* BaCaZn, thin film exposing the (100) face, about 14 Å thick (on the ordered crystal's own axes), with Cd for the outermost Ca: PBEsol work function 2.79 eV
* ScAg8 (I4/mmm, #139), (100)-oriented surface, 8.6 Å film: HSE06 work function 4.21 eV
* ZrRu2Si2 (I4/mmm, #139), (100)-oriented surface, 8.1 Å film: vdW-DF2 work function 5.00 eV
* Y4PtIn3 (P4/mmm, #123), (110)-oriented surface, 12.5 Å film: r2SCAN work function 3.50 eV
* Fe2CuAl3, thin film exposing the (110) face, about 8 Å thick, with Au for the outermost Cu: PBEsol work function 4.85 eV
* D019 Fe3Ge (P6_3/mmc, #194), (10-10)-oriented surface, 13.1 Å film: PBEsol work function 4.72 eV
* TiHg, (101) film, about 14 Å thick, with Ag for the outermost Hg: r2SCAN (remark: doubtful) work function 4.15 eV
* ThBrCl (P2_1/m, #11), 2D slab, 1 layer: HSE06+D3(BJ) work function 4.73 eV
* PtCuAl4 (C2/m, #12), (001)-oriented surface, 21.1 Å film: SG4 work function 4.42 eV
* CrB-type manganese monoboride, (100)-oriented surface, 5.8 Å film: PBEsol work function 4.54 eV
* TaAl6, thin film exposing the (101) face, about 8 Å thick ({771} on the underlying cubic axes), with In for the outermost Al: HSEsol work function 4.31 eV
* TiCoNi2Al2, thin film exposing the (010) face, about 12 Å thick (on the ordered crystal's own axes), with Cu for the outermost Al: r2SCAN work function 4.61 eV